Within r2SCAN, cubic MnCu3 [Pm-3m, no. 221] is found to have a magnetic moment per atom of 0.0 μB/atom.
triclinic Bi3SbO7 [P-1, no. 2] (carriers: electrons) was studied in HSE06 without spin-orbit coupling, at 300 K, where its n-type DOS effective mass m_d* from non-SOC HSE06 bands equals 1.33 m_e.
tetragonal ordered PbZr0.5Ti0.5O3 [I4mm, no. 107] was studied in HSE06 with spin-orbit coupling where it matters, at 300 K, where its HSE06 hole DOS mass equals 0.96 m_e.
Ni2MnTi3(AsO4)6 [R3] was studied in r2SCAN+U (remark: the magnetic order is undecided), where its magnetic moment per atom equals 0.0 μB/atom.
Within HSE06, orthorhombic TlY2CuS4 [Cmcm, no. 63] is found to have a computed electronic band gap of 1.8 eV.
A (0001)-oriented surface of hexagonal YMn6Sn4Ge2 [P6/mmm, no. 191] was studied in r2SCAN, where its γ_surf equals 0.8 J/m².
tetragonal Al2SnTe [I-42d, no. 122] (temperature: 300, mass of: Al, mass: 69.7) was studied in Boltzmann equation in r2SCAN+rVV10, with Al's mass set to 69.7, where its average lattice thermal conductivity at room temperature (BTE, r2SCAN) with the atomic mass of one element changed equals 12.44 W/m·K, its lattice thermal conductivity along the most conductive direction at room temperature (BTE, r2SCAN, atomic mass of one element changed) equals 12.97 W/m·K, its κ_lat along the lowest-conductivity axis (T = 300 K, BTE, r²SCAN, mass of one atomic species changed) equals 11.37 W/m·K, its κ_lat anisotropy ratio (max/min) at room temperature from the r2SCAN phonon BTE with mass substitution on a single element equals 1.14, its mean phonon thermal conductivity of the isotopically pure crystal at room temperature from the Boltzmann transport equation in r2SCAN, with the mass of one element altered equals 12.65 W/m·K and its average frequency-normalised phonon broadening at room temperature from Boltzmann transport in r2SCAN with a modified mass for one element equals 0.82 %.
Within r2SCAN, from the optical spectrum, Ca3CrS5 [P63/mcm] is found to have a Drude plasma frequency of 2.95 eV.
The (10-11) surface of Zr6ON2 [P-31m] was studied in r2SCAN, where its γ_surf equals 2.0 J/m².
Within r2SCAN, monoclinic Cu2ZrSeS2 [C2/m, no. 12] is found to have an electronic dielectric permittivity ε_el (r2SCAN meta-GGA) of 9.44.
Within r2SCAN, CdTeO4 [Pbcn] is found to have a lattice contribution to the thermal conductivity at room temperature, maximized over direction (Boltzmann equation, r2SCAN functional) of 6.39 W/m·K.
Within r2SCAN, orthorhombic Rb2Zn3S4 [Ibam, no. 72] is found to have a G of 17 GPa and a modulus of elasticity of 44 GPa.
Ti7Al6 [R-3m] was studied in r2SCAN, where its largest local moment equals 0.65 μB, its magnetization equals 0.02 T and its absolute value of the spin polarization at E_F equals 9 %.
monoclinic CsCuHfTe3 [P2_1/m, no. 11] was studied in r2SCAN, where its G equals 14 GPa and its modulus of elasticity equals 35 GPa.
A (113)-oriented surface of tetragonal HfW7 [P4/mmm, no. 123] was studied in r2SCAN, where its γ_surf equals 3.5 J/m².
orthorhombic Ca3AgSn3 [Imm2, no. 44] was studied in r2SCAN, where its density equals 4.74 g/cc, its formation energy ΔE_cp relative to the most competing phases equals 83 meV per atom, its atomization energy per atom equals 3.27 eV per atom and its DOS at E_F equals 0.43 per eV per atom.
orthorhombic Li2PdO2 [Immm, no. 71] was studied in strained cells' levels (r2SCAN, without spin-orbit coupling), where its hole deformation potential Ξ_h equals 1.7 eV.
orthorhombic Tb3ReB7 [Cmcm, no. 63] was studied in r2SCAN, where its bulk modulus equals 175 GPa.
Within a model fitted to full electron-phonon transport (PBEsol, on bands fitted to HSE06's, with spin-orbit coupling), zinc-blende ZnS [F-43m] is found to have a peak directionally averaged thermoelectric power factor for holes, predicted by a model fit to full matrix elements of 11 μW/(cm K²).
Within r2SCAN, rhombohedral Li3Pd4 [R-3, no. 148] is found to have a phonon-limited resistivity along the most conductive direction at room temperature of 13.60 uOhm cm.
Within phonons alone in PBEsol, with the spins held in order, at 300 K, monoclinic Fe8Co2Ga [C2/m, no. 12] is found to have a phonon contribution to the electrical resistivity at room temperature of 6.79 uOhm cm and a phonon-limited electron mean free path at room temperature of 24.6 nm.
Within r2SCAN, Ga4C3 [R-3m] is found to have a density of 6.06 g/cc, a formation energy ΔE_cp relative to the most competing phases of 461 meV per atom and an atomization energy per atom of 4.42 eV per atom.
EuGe2-type CaSi2 was studied in linear response in r2SCAN, where its dimensionless e-ph coupling constant equals 0.20.
Within r2SCAN+rVV10, with independent particles, HoPtSb [F-43m] (gap: own) is found to have a layer thickness d (OD = 3, λ = 193 nm) of 43 nm, a 193 nm refractive index (RI) of the film of 2.32 and a film k at 193 nm of 2.40.